First-principles data

1. C3≡Si• dangling bond near the SiO2/4H-SiC(1-100) interface, 0.4 Å into the 4H-SiC from interface 2: TASK (remark: one site in one model; shallow levels aren't counted; a nearby site is lower; a lower state of another sort isn't counted) stable charge with the Fermi level at the VBM of 4H-SiC 1 e, stable charge with the Fermi level at the CBM of 4H-SiC -1 e
2. C dangling bond with three Si neighbors and an added F atom near the 4H-SiC(0001)/Al2O3 interface, 1.0 Å into the 4H-SiC from interface 2, the C face, (000-1), of 4H-SiC against Al2O3: HISS (remark: one site in one model; shallow levels aren't counted; a lower structure may be missing; the passivant doesn't stay bonded at the defect; the defect moves or rebonds away from this site) stable charge with the Fermi level at the VBM of 4H-SiC 0.00 e, stable charge with the Fermi level at the CBM of 4H-SiC -2 e